Simulation summary

| Formula | Symmetry | System | Functional | Result |
|---|---|---|---|---|
| V2Pd | P4/nmm, tetragonal | - | DFT-HSE06 | density of states within about 0.2 eV of the Fermi level 0.626 states/eV per atom |
| Na2HgSiTe4 | I-42m, tetragonal | - | DFT (LDA) | formation energy -0.3 eV per atom |
| KNa2BiBr6 | R3, rhombohedral | -0.8% biaxial strain in the (0001) plane | HISS | calculated smallest direct gap 4.961 eV; energy relative to the unstrained cell 0.325 meV/atom; mean in-plane stress, positive in tension -0.192 GPa |
| ordered PbSi0.25Ge0.75 | P3m1, trigonal | - | DFT-PBEsol | formation energy 0.3 eV per atom |
| GaAl2BSb4 | Pmm2, orthorhombic | - | DFT-PBEsol | volume 26 Å³ per atom |
| Ba2CaPbTe4 | P2/m, monoclinic | - | DFT-PBEsol | calculated band gap 1.7 eV |
| BaCuAlSi2 | I-4m2, tetragonal | +1.6% uniaxial strain along [001] | DFT-r2SCAN | mean transverse strain -0.443 % |
| Ba4Mg4Cu3Ag | I4mm, tetragonal | - | DFT-r2SCAN | density of states within about 0.4 eV of the Fermi level 0.706 states/eV per atom; highest zone-centre vibration of the computed cell 244.1 cm⁻¹; energy of mixing from BaMgCu and BaMgAg in the P4/nmm structure 3.709 meV/atom |